{"compound": "clean hexagonal La2O3(0001)", "system": "O atom (bonded to C, and to 2 La of the surface) of intact adsorbed acetic acid, coverage 0.83 per nm²", "method": "r2SCAN+rVV10", "remark": "at best metastable, as a reacted form is lower", "bond length d(O-C) [Å]": 1.35, "d_min(O_ads–La_surf) [Å]": 2.43, "d_max(O–La) to the surface [Å]": 2.92, "height h above the top non-H atom of the adsorbate-free slab [Å]": 1.1}
{"compound": "4H-SiC", "space_group": "P63mc", "system": "Mg on Si's site next to interstitial O, 4H polytype, charge -1, Cs symmetry", "method": "r2SCAN", "length of the defect's O-C bond [Å]": 1.360, "net integrated spin magnetization [μB]": 1}
{"compound": "clean (101) face of TiO2 in the anatase structure", "system": "O atom (bonded to C, and to Ti of the surface) of intact adsorbed CF3COOH, coverage 0.86 per nm²", "method": "r2SCAN+rVV10", "bond length d(O-C) [Å]": 1.23, "adsorbate–surface O–Ti bond length [Å]": 2.14, "height h above the top non-H atom of the adsorbate-free slab [Å]": 1.2}
{"compound": "clean Mo(110)", "system": "O atom (bonded to C and Hf) of intact adsorbed Hf(OEt)4, coverage 0.65 per nm²", "method": "r2SCAN+rVV10", "bond length d(O-C) [Å]": 1.40, "bond length d(O-Hf) [Å]": 1.92, "height h above the top non-H atom of the adsorbate-free slab [Å]": 4.0}
{"compound": "bare monoclinic HfO2(001)", "system": "O atom (bonded to C, and to 2 Hf of the surface) of intact adsorbed hexafluoroacetylacetone (enol), coverage 0.95 per nm²", "method": "r2SCAN+rVV10", "remark": "the surface is metastable, as it has a lower form; at best metastable, as a reacted form is lower; a bond of the surface opens", "bond length d(O-C) [Å]": 1.33, "d_min(O_ads–Hf_surf) [Å]": 2.16, "d_max(O–Hf) to the surface [Å]": 2.23, "height h above the top non-H atom of the adsorbate-free slab [Å]": 0.4}
{"compound": "Si(100)-(2×1), with one H on each dimer atom", "system": "O atom (in C5HCuF6O2; bonded to C and Cu; one of 2 alike) of the adsorbed product of the step Si-H* + Cu(hfac)2 → Si-Cu(hfac)* + Hhfac, coverage 0.85 per nm²", "method": "r2SCAN+rVV10", "remark": "the product may have lower forms", "bond length d(O-C) [Å]": 1.26, "bond length d(O-Cu) [Å]": 1.97, "height h above the top non-H atom of the adsorbate-free slab [Å]": 2.6}
{"compound": "clean Ir(111)", "system": "O atom (in C4H10AlO; bonded to C and Al, and to Ir of the surface) of the adsorbed product of the step AlMe2(OiPr) → AlMe(OiPr)* + Me*, coverage 0.98 per nm²", "method": "r2SCAN+rVV10", "remark": "the product may have lower forms", "bond length d(O-C) [Å]": 1.44, "bond length d(O-Al) [Å]": 1.80, "adsorbate–surface O–Ir bond length [Å]": 2.13, "height h above the top non-H atom of the adsorbate-free slab [Å]": 2.2}
{"compound": "clean W(110)", "system": "O atom (in C4O4W; bonded to C, and to W of the surface) of the adsorbed product of the step W(CO)5* → W(CO)4* + CO* (earlier: W(CO)6 dissociates at its bond to CO), coverage 0.88 per nm²", "method": "r2SCAN+rVV10", "remark": "the product may have lower forms", "bond length d(O-C) [Å]": 1.32, "adsorbate–surface O–W bond length [Å]": 2.04, "height h above the top non-H atom of the adsorbate-free slab [Å]": 2.1}
{"compound": "bare Cu(100)", "system": "O atom (in CO; bonded to C) of reacted W(CO)6 (split into C5O5W (on Cu) and CO (on Cu)), coverage 0.99 per nm²", "method": "r2SCAN+rVV10", "remark": "other products may be lower", "bond length d(O-C) [Å]": 1.19, "height h above the top non-H atom of the adsorbate-free slab [Å]": 2.4}
{"compound": "rutile SnO2(110) hydroxylated to 4.7 terminal OH and 4.7 bridging OH per nm²", "system": "O atom (in C2H3O2; bonded to C; accepting an H bond from O) of the adsorbed product of the step OH* + AcOH → OAc* + H2O, coverage 0.78 per nm²", "method": "r2SCAN+rVV10", "remark": "the product may have lower forms", "bond length d(O-C) [Å]": 1.24, "H···A hydrogen-bond length (accepted from O) [Å]": 1.43, "height h above the top non-H atom of the adsorbate-free slab [Å]": 1.2}
{"compound": "pristine AlN (10-10) facet", "system": "O atom (in C12H10Co2O6; bonded to C; 2.8 Å above the adsorbate-free surface's top heavy atom) of reacted dicobalt hexacarbonyl tert-butylacetylene (rearranged), coverage 0.59 per nm²", "method": "r2SCAN+rVV10", "remark": "other products may be lower", "bond length d(O-C) [Å]": 1.14}
{"compound": "bare TiN(100)", "system": "O atom (bonded to C, and to Ti of the surface) of intact adsorbed HCHO, coverage 0.86 per nm²", "method": "r2SCAN+rVV10", "bond length d(O-C) [Å]": 1.43, "adsorbate–surface O–Ti bond length [Å]": 1.82, "height h above the top non-H atom of the adsorbate-free slab [Å]": 1.9}
{"compound": "(-111)-oriented monoclinic ZrO2 after surface hydroxylation (4.5 × 10¹⁴ OH/cm² in bridging sites)", "system": "O atom (bonded to C, and to Zr of the surface; one of 2 alike) of intact adsorbed CO2, coverage 0.75 per nm²", "method": "r2SCAN+rVV10", "remark": "a bond of the surface opens", "bond length d(O-C) [Å]": 1.24, "adsorbate–surface O–Zr bond length [Å]": 2.41, "height h above the top non-H atom of the adsorbate-free slab [Å]": 0.6}
{"compound": "α-cristobalite SiO2(101) surface with 4.9 single silanol groups per nm²", "system": "O atom (in C2H6GaO3; bonded to C and O) of the adsorbed product of the step O-GaMe2* + O3 → O-GaMe(OOOMe)* (earlier: GaMe3 binds at O-H and loses Me as CH4), coverage 0.61 per nm²", "method": "r2SCAN+rVV10", "remark": "the product may have lower forms", "bond length d(O-C) [Å]": 1.42, "interatomic distance between bonded O atoms [Å]": 1.43, "height h above the top non-H atom of the adsorbate-free slab [Å]": 1.8}
{"compound": "bare Al(111)", "system": "O atom (in C6MoO5; bonded to C; one of 5 alike) of reacted Mo(CO)6 (split into C6MoO5 (on Al) and O (on Al)), coverage 0.91 per nm²", "method": "r2SCAN+rVV10", "remark": "other products may be lower", "bond length d(O-C) [Å]": 1.15, "height h above the top non-H atom of the adsorbate-free slab [Å]": 3.4}